Calculated properties

As measured, Ni3Fe (Pm-3m) has a = 3.552 Å (Cu3Au (L1_2) type, ordered state). When L12 Ni3Fe (Pm-3m) is calculated with DFT (PBEsol), the lattice parameter a is 3.488 Å, the ρ_calc is 9.078 g/cm³ and the average distance from each atom to its closest neighbor is 2.466 Å.